Calculations on Lu3NTe3 (space group P-62m, #189) with DFT-PBEsol yield an average volume per atom of 26 Å³/atom.
With MEAM (force field), we obtain for the Mn-Fe compound Mn2Fe3 (space group Fmmm, #69) (+2.4% [010] uniaxial strain) an average volume per atom of 12 Å³/atom.